First-principles data

[PBEsol on HSE06 geometries] monoclinic hafnium dioxide (P21/c, no. 14), N-Sr pair (N_O–Sr_Hf), charge +2, spin 1/2, on the O site with 3 Hf at a mean 2.08 Å, about C1 symmetry, nucleus: N with 2 O at 1.34 to 1.38 Å, 3 Hf at 2.44 to 2.91 Å and 1 Sr at 2.99 Å, part of the defect and with the most spin: ¹⁴N Fermi contact hyperfine constant = 26.4 MHz, ¹⁴N anisotropic hyperfine constant b (A∥ = a + 2b) = 37.9 MHz, ¹⁴N nuclear quadrupole coupling constant = 4.96 MHz, Voronoi atomic spin population ρ = 0.613 electrons
[HSE06 band edges on the r²SCAN+rVV10 line-up] short-circuited Pt(110)/HfO2(001)/Pt(110) capacitor with a monoclinic (P21/c) film, 8 cation planes thick, clamped to the polar phase's lattice, twofold axis a along the polar phase's long axis, fcc Pt strained to fit the film, abrupt single-domain model (remark: this method missed its lab check; the electrode is strained by up to 6.2%; an electrode reconstructed): average electron Schottky barrier of the top and bottom interfaces = 2.64 eV, p-type SBH (average of both contacts) = 3.10 eV
[r2SCAN meta-GGA] added fluorine atom in amorphous Ru70Ta30, in one cell, at the most stable site, with nearby atoms Ta 2.08, Ta 2.10, Ru 2.33, Ru 2.35 Å away, without zero-point energy (remark: not checked against measurements; a learned potential made the glass): solution energy Es per dissolved atom at the energetically preferred site, from F2 gas = -2.13 eV
[r²SCAN with half a core hole] amorphous indium zinc oxide with an atomic In:Zn ratio of 1:5, O atom (neighbours Zn at 1.90 Å (which has 4 O), Zn at 1.90 Å (4 O), In at 2.09 Å (6 O)), defect-free, quenched sample 3, 1 eV broadening, energy scale calibrated to ZnO's measured peak (remark: such values missed their lab check; a learned potential made the glass): photon energy at which the O K-edge absorption cross section first reaches 0.25 Mb = 531.29 eV, O K-edge XAS centroid (528–548 eV) = 538.60 eV, O K-edge XAS peak position (1st of 3 peaks) = 534.3 eV, O K-edge absorption peak energy (2nd of 3 peaks) = 537.4 eV, energy position of peak 3 of 3 in the O K-edge absorption spectrum = 544.5 eV
[DD-RSH-CAM] YAG (Y3Al5O12) (Ia-3d), Sr on Al's site, on the 16a site with 6 O neighbours at a mean 1.92 Å (remark: this method missed its lab check): max. stable charge state q = 1 e, lowest value of q among the stable charge states = -1 e
[r²SCAN+rVV10//rev-vdW-DF2] N2* on PhEt-covered Mo(110) (1.7 PhEt nm⁻²), 1.75 nm² cell, PhEt: ethylbenzene (remark: the same calculation in rev-vdW-DF2 missed its lab check on clean surfaces; the search may have missed a lower arrangement of the layer; the clean surface's cell may differ in width): ΔE_ads relative to the clean surface (positive = weaker adsorption) = -0.05 eV
[r2SCAN meta-GGA] regular Si-Si bond with added OH near the interface of SiO2 on Si0.75Ge0.25(001) strained to Si, 1.6 Å into the Si0.75Ge0.25 from interface 1 (remark: one site in one model; shallow levels aren't counted; a lower structure may be missing): thermodynamically stable charge state for all Fermi levels in the Si0.75Ge0.25 gap = 1 e
[HSE06 ΔSCF on HSE06+D3(BJ) geometries] a-SiO2/1L-MoS2 heterostructure, O atom (bonded to 3 Si at 1.76 to 1.78 Å; 5.0 Å from the defect's centre; 5.9 Å into the amorphous SiO2 from the interface) at an O vacancy (charge +2; 2.7 Å into the amorphous SiO2 from the interface) in a stack (remark: atoms' shifts narrowly missed their lab check; one small model of the interface; atoms move off their sites; not converged with the cell's size): EB − ⟨EB⟩ for O 1s (average taken inside the amorphous SiO2 without the defect) = 3.29 eV
[HISS] elemental silicon-I, Au-Si pair (Au_Si–Si_i), net spin 0 μB at charge +1 and 1 μB at charge 0 (remark: it has rearranged away from the named sites; one charge is never the lowest (negative U); one vibration describes it poorly; from an extrapolated curve; such values missed their lab check): mean number of phonons emitted (Huang–Rhys factor) on relaxing in charge state 0 from the charge +1 geometry = 21
[r2SCAN meta-GGA] beta-trisilicon tetranitride, Mg-Si pair (Mg_Si–Si_N), on the N site with 3 Si neighbours at a mean 1.74 Å, net spin 1 μB at charge -2 and 0 μB at charge -3 (remark: the pair isn't bound at some charges; such values missed their lab check): structural relaxation energy of the q = -2 state from the atomic positions of the q = -3 state = 1.10 eV, mean number of phonons emitted (Huang–Rhys factor) on relaxing in charge state -2 from the charge -3 geometry = 27, effective vibrational quantum ħΩ at charge -2 along the generalized coordinate Q between charge states -2 and -3 = 36 meV, structural relaxation energy of the q = -3 state from the atomic positions of the q = -2 state = 1.09 eV, mean number of phonons emitted (Huang–Rhys factor) on relaxing in charge state -3 from the charge -2 geometry = 23, effective vibrational quantum ħΩ at charge -3 along the generalized coordinate Q between charge states -2 and -3 = 42 meV
[r²SCAN+rVV10] hydroxylated (101) surface of α-cristobalite SiO2, 4.9 OH nm⁻², all single silanols, reaction O-Mn(C5H5)* + NH3 → O-Mn(NH2)* + CpH (co-reactant's ligand exchange; following O-H* + MnCp2 → O-Mn(C5H5)* + CpH; the grafted Mn is bonded to one O and one OH of the surface), 1.63 nm² cell (remark: the reference surface isn't in its lowest form): Bader charge of reacting Mn (TS) = 1.46 e, Bader charge of reacting N (TS) = -1.27 e, Bader charge of reacting H (TS) = 0.30 e
[PBEsol ΔSCF on r²SCAN+rVV10 geometries] pristine am-Al2O3 surface, surface Al atom (bonded to 3 O, and to Cl of the adsorbate; 0.2 Å below the adsorbate-free surface's top heavy atom) beside reacted ZrCl4 (split into Cl3Zr (on Al and O) and Cl (on Al)), coverage 0.90 per nm² (remark: its lab check passed, but had no case like this; one small patch, and a learned potential made the glass; its calibration, in a metal, may not carry over; other products may be lower): Al 2p3/2 binding energy (referenced to the vacuum level of the adsorbate-free surface, calibrated to one measured line) = 80.27 eV
[DD-PBE0 on HSE06 geometries] wurtzite gallium mononitride (P63mc, no. 186), Mn-F pair (Mn_Ga–F_i), charge 0, spin 3/2, about Cs symmetry, nucleus: N with 3 Ga at 1.93 to 2.05 Å and 1 Mn at 1.97 Å, 1.97 Å from the atom with the most spin, mean of 2 alike: ¹⁴N Fermi contact hyperfine constant = -1.51 MHz, ¹⁴N anisotropic hyperfine constant b (A∥ = a + 2b) = -2.59 MHz, ¹⁴N nuclear quadrupole coupling constant = 1.88 MHz, Voronoi atomic spin population ρ = -0.114 electrons
[PBEsol on HSE06 geometries] cubic yttrium(III) oxide (Ia-3, no. 206), Ge-N pair (Ge_Y–N_O), charge -1, spin 1/2, on the Y site with 6 O at a mean 2.28 Å, about C1 symmetry, nucleus: Ge with 1 N at 1.82 Å and 2 O at 1.91 to 1.95 Å, part of the defect and with the most spin (remark: this charge is never the stable one): e²qQ/h of ⁷³Ge = 58.9 MHz, Voronoi atomic spin population ρ = 0.416 electrons
[LAK on r²SCAN geometries] amorphous 1:2:1 indium-gallium-zinc oxide, O atom (bonded to 1 In and 2 Ga at 1.83 to 2.08 Å), defect-free, quenched sample 6 (remark: such values missed their lab check; a learned potential made the glass): ¹⁷O C_Q = 4.48 MHz
[r2SCAN meta-GGA] 4H-carborundum, Ga-Mg pair (Ga_Si–Mg_Si), 4H polytype, charge 0, Cs symmetry, atom: the defect's Mg, with 4 C as neighbours: highest local vibrational mode (LVM) frequency with only this atom allowed to move = 370 cm^-1, middle principal Einstein frequency of the atom with the rest of the lattice held fixed = 346 cm^-1, single-atom vibrational frequency in the softest direction with all other atoms frozen = 292 cm^-1
[HSE06 on r²SCAN geometries] amorphous 3:2:1 indium-gallium-zinc oxide, O atom (bonded to 1 In and 2 Ga; 2.15 Å from the defect) at interstitial H (charge +1; as a hydroxyl; nearest metals In at 2.5 Å, In at 2.5 Å, In at 2.6 Å, In at 3.1 Å and Ga at 3.3 Å) (remark: such values missed their lab check; a learned potential made the glass; the sign means little, as η is near 1): ¹⁷O C_Q = 4.90 MHz
[HSE06 hybrid DFT] A-lanthanum(III) oxide, Ti on the La site (Ti_La), net spin 0 μB at charge +1 and 1 μB at charge 0 (remark: the host also self-traps holes; such values missed their lab check): emission FWHM at 0 K for hole capture in charge state 0 = 0.57 eV
[ωB97X-D3(BJ)] reaction Hf(CH3O)4(g) + SiH3N(CH3)2(g) → Hf(N(CH3)2)(CH3O)3(g) + SiH3OCH3(g) (ligand exchange): ΔS‡ (298 K, 1 bar, singlet path, relative to separated reactants) = -179.5 J/(mol K), zero-point term in the enthalpy of activation for the singlet pathway, referenced to separated reactants = 5.6 kJ/mol
[rev-vdW-DF2] SiH4 on Si-terminated tetragonal MoSi2(112) in the presence of preadsorbed chlorine (4.8 × 10¹⁴ atoms/cm²), 1.24 nm² cell: maximum Si–H bond distance in the adsorbate = 1.50 Å
[r²SCAN+rVV10] parallel-plate capacitor of wurtzite-type Al0.86Sc0.14N(0001) with both Ta(111) plates grounded, 8 cation planes thick, ordered alloy with zigzag chains of the rarer cation, bcc Ta strained to fit the film, abrupt single-domain model (remark: not checked against measurements; an electrode reconstructed): film-center-to-bulk ratio of out-of-plane polarization = 98 %
[r²SCAN ΔSCF] amorphous In-Ga-Zn oxide (In:Ga:Zn = 1:4:1), Ga atom (with a share of the trapped electrons; neighbours O at 1.88, 1.92 and 1.94 Å; nearest metal Ga at 2.56 Å; 1.84 Å from the defect) at an O vacancy holding one H (charge -1; as H on metal; the missing O was bonded to 3 Ga and 1 Zn; nearest metals Ga at 1.5 Å, Ga at 1.8 Å, Zn at 2.2 Å, Ga at 2.4 Å and Zn at 3.4 Å) (remark: not checked against measurements; a learned potential made the glass; it may ionize in a larger cell; metals trap two of the electrons, and in HSE06 such forms are almost never as stable as charge +1; without the cell's charged background, about 0.2 eV higher per unit of positive charge): Ga 2p BE shift vs. mean Ga BE of the defect-free film = -0.88 eV
[rev-vdW-DF2 with HSE06 band edges] rhombohedral bismuth triselenide (R-3m, no. 166), O on the Se site (O_Se), on the 6c site with 3 Bi neighbours at a mean 2.85 Å, with the pure elements as reservoirs (remark: a lower state may be missing; not checked against measurements): formation energy ΔEf with the Fermi level at the center of the bandgap = -0.81 eV, most stable charge state with the Fermi level at midgap = 0.00 e
[optB88-vdW//rev-vdW-DF2] SiH3 adsorbed on Si-terminated MnP-type RhSi(011) (axes b < a < c) precovered with 8.8 Cl per nm², 1.58 nm² cell (remark: the same calculation in rev-vdW-DF2 missed its lab check on clean surfaces): formation energy ΔEf with respect to gaseous SiH4 and H2 = -0.72 eV